InSiS3 (P-31m, No. 162), nanosheet, thickness of 3 layers by r2SCAN+D3(BJ) → electron affinity 4.5 eV
Sn2ZrS2Se4 (C2/m, No. 12), nanosheet, thickness of 2 layers by mTASK → electron affinity 5.1 eV
Nb3TeCl7, neutral vacant chlorine site (site 2 of 3) in a sheet, cell size N_atoms = 33 by r2SCAN (remark: doubtful) → electron affinity 4.8 eV
Cu2TiTe3 (P21/m), sheet, 2 layers by HSE06+D3(BJ) (remark: doubtful) → electron affinity 4.3 eV
Ga3TeSeS, aluminum-for-gallium substitution (next to 1 Ga, 1 S and 2 Te) in a sheet, with 5.56% aluminum by MVS (remark: doubtful) → electron affinity 3.5 eV
(010)-oriented Zn3CdSe2Te2 surface (Cm, No. 8), film 10.5 angstroms in thickness by mBEEF → electron affinity 3.9 eV
KHgSe, (001) film, about 7 Å thick (on the ordered crystal's own axes), with Tl for the outermost K by HSE06@PBE → electron affinity 3.5 eV
(001)-oriented VLaO4 surface (I41/a, No. 88), film 11.9 angstroms in thickness by HSE06 → electron affinity 3.2 eV